According to r²SCAN, Sc₄RuGa₃ [No. 25] has a lightness (L*) of 77, a CIELAB a* of 4, a CIELAB b* (+ yellow, − blue) of 5 and a CIELAB chroma of 7.
At the r²SCAN+U level, pyrochlore Hg₂Mn₂SF₆ shows a convex hull distance ΔE_hull of 0.0 meV per atom, a density of 6.54 g/cm³ and a DFT+SOC formation energy of -2.157 eV per atom.
According to r²SCAN, V₄Pd₅Pt₄ [No. 87] has a ΔHf of -0.40 eV per atom.
At the r²SCAN+rVV10 level, CdSn₂F₆·6H₂O [No. 2] shows an elastic stiffness constant C45 of 0.4 GPa, an elastic stiffness constant C46 of 1.5 GPa and an elastic stiffness constant C56 of 2.3 GPa.
According to r²SCAN, Sr₂RhHfO₆ [No. 12] has a NN Rh–O separation of 1.98 Å, a NN Hf–O separation of 2.05 Å and a NN Sr–O separation of 2.56 Å.
At the r²SCAN level, ScAu₂Zn₄ [No. 136] shows a Sc 3d partial density of states at the Fermi level per eV per Sc atom of 1.00, an Au 5d partial density of states at the Fermi level per eV per Au atom of 0.046 and a Zn 3d partial density of states at the Fermi level per eV per Zn atom of 0.006.
According to r²SCAN, TiNiCuZn [No. 216] has a mean Bader charge on titanium atoms of 1.40 e, a mean Bader charge on nickel atoms of -0.79 e, a mean Bader charge on copper atoms of -0.56 e and a mean Bader charge on zinc atoms of -0.05 e.
At the r²SCAN level, Sr3Ce2ThN6 [C2/m] shows a density of states effective mass for electrons of 16 m_0, an electron effective density of states (Nc) at 300 K of 1.6e+21 cm^-3, an energy separation to the next conduction band of 0.00 eV, an effective mass of a hole (m*h) of 1.2 m_0, a mh* (DOS) of 3.6 m_0 and an effective density of states in the valence band at 300 K of 1.7e+20 cm^-3.
At the r²SCAN level, SrAg₉Zn₂ [No. 141] shows an ε2^inter(3 eV) of 1.8 and an ε2^inter(5 eV) of 4.5.
According to r²SCAN, NaYP4O12 [P21/c] has an average volume of sodium atoms by Bader partitioning of 8.9 Å^3, an average volume of yttrium atoms by Bader partitioning of 12.3 Å^3, an average volume of phosphorus atoms by Bader partitioning of 2.8 Å^3 and an average volume of oxygen atoms by Bader partitioning of 15.8 Å^3.
At the r²SCAN level, Sr₂Ag₃Sn₄Ge [No. 115] shows an unscreened free-carrier plasma energy ħω_p of 3.57 eV, a smallest eigenvalue of the unscreened plasma frequency tensor of 1.61 eV, a lowest plasmon energy of 11.95 eV, a −ε1/ε2 at 633 nm of 0.01, a solar-weighted absorptance of an optically thick sample of 40 % and a visible light transmission (VLT) through a 10 nm film of 27 %.
According to r²SCAN, La₃Mg₂Zn [No. 65] has a N(EF) of 1.04 per eV per atom.
At the r²SCAN+rVV10 level, SrCaNi3 [P3m1] shows a lightness (L*) of 75, a CIELAB a* of 5, a CIELAB b* (+ yellow, − blue) of 2 and a CIELAB chroma of 5.
According to r²SCAN, Ba₃SrCa₂W₂O₁₂ [No. 1] has a ΔHf of -3.06 eV per atom.
According to r²SCAN + SOC, RbCaLaBr₆ [No. 163] has a spin-orbit-induced spin splitting in the valence band of 0.00 meV, a k-linear spin-splitting coefficient of the valence band of 0.00 eV Å, a conduction-band spin splitting Δc of 0.00 meV and a spin-splitting parameter α of the conduction band of 0.00 eV Å.
According to HSE, BaAu₂As₂ [No. 11] has a computed band gap of 0.00 eV.
At the r²SCAN + SOC level, K₂Sb₂Se₃S [No. 1] shows a spin-orbit-induced spin splitting in the valence band of 2 meV, a k-linear spin-splitting coefficient of the valence band of 0.10 eV Å and a conduction-band spin splitting Δc of 15 meV.
At the r²SCAN+rVV10 level, Ca₂CuO₂Br₂ [No. 139] shows a shear modulus μ of 31.9 GPa, a Young's modulus (Y) of 77.5 GPa, a Poisson ratio (ν) of 0.22, a density of 4.38 g/cm³, an incompressibility K of 28.1 GPa and a universal anisotropy of 3.7.
According to r²SCAN, Nb₃InB₂ [No. 194] has a wavelength of the reflectance dip of 560 nm and a dip reflectivity R_dip of 46 %.
According to r²SCAN+U, Li3MnSb4O12 [P1] has a NN Sb–O separation of 1.97 Å, a NN Li–O separation of 1.99 Å and a NN Mn–O separation of 2.06 Å.
At the r²SCAN level, Mg₃Pd₂Sn [No. 65] shows a mean Bader charge on magnesium atoms of 1.55 e, a mean Bader charge on palladium atoms of -1.72 e and a mean Bader charge on tin atoms of -1.20 e.
At the r²SCAN level, Sc₃Rh₂Cu [No. 123] shows a mean atomic volume of 16.7 A^3/atom.
According to r²SCAN, WPt2 [Immm] has a plasma frequency ωp of 6.05 eV, a Fermi velocity vF (rms) of 6.15 ×10⁵ m/s, a product of resistivity and mean free path of 8.92 ×10⁻¹⁶ Ω m², a ħω_p,min of 3.94 eV, a largest intraband plasma frequency of 8.25 eV and a ρλ along the most favorable axis of 5.12 ×10⁻¹⁶ Ω m².
At the r²SCAN+rVV10 level, ordered Rb₁.₅Li₀.₅Se [No. 72] shows an energy spacing of the two uppermost valence bands of 0.00 eV.
At the r²SCAN level, Y₃RhPd₂In₃ [No. 189] shows an ε2^inter(3 eV) of 11 and an ε2^inter(5 eV) of 6.9.
At the r²SCAN level, NiPd₇Cu₄ [No. 2] shows a mean atomic volume of 13.6 A^3/atom.
According to r²SCAN+rVV10 shifted to the HSE06 gap, Li4PrEr3Te8 [R-3m] has a long-wavelength refractive index of 2.78, a high-frequency dielectric constant ε∞ of 7.74, a n at 589 nm of 3.19, a Δn (long-wavelength limit) of 0.137, an optical anisotropy Δn (589 nm) of 0.278 and an energy at which direct absorption first reaches 1 per micrometre of 2.60 eV.
At the r²SCAN+rVV10 level, Fr₄USe₄ [No. 121] shows a mean atomic volume of 45.7 A^3/atom.
At the r²SCAN level, Ag₃Ga₂Al₆ [No. 166] shows an ε2^inter(0.5 eV) of 230, an ε2^inter(0.75 eV) of 109, an ε2^inter(1 eV) of 83, an ε2^inter(1.25 eV) of 64, an ε2^inter(1.5 eV) of 47 and an ε2^inter(2 eV) of 26.
According to r²SCAN, Ti₂Pt₃Ga [No. 10] has an average volume of titanium atoms by Bader partitioning of 9.7 Å^3, an average volume of platinum atoms by Bader partitioning of 20.2 Å^3 and an average volume of gallium atoms by Bader partitioning of 11.0 Å^3.
At the r²SCAN level, BaCuOsO5 [C2/c] shows a density of states at the Fermi level with spin-orbit coupling of 0.35 per eV per atom.
At the r²SCAN level, Na₃Mn₂CrSe₆ [No. 12] shows a NN Cr–Se separation of 2.56 Å, a NN Mn–Se separation of 2.61 Å and a NN Na–Se separation of 2.95 Å.